According to ωB97X-D3(BJ), gaseous Te(SiMe3)2⁺ (doublet, cation of: bis(trimethylsilyl)tellurium) has a tellurium–silicon distance (centre to ligand) of 2.569 angstrom and a ∠Si–Te–Si of 102 °.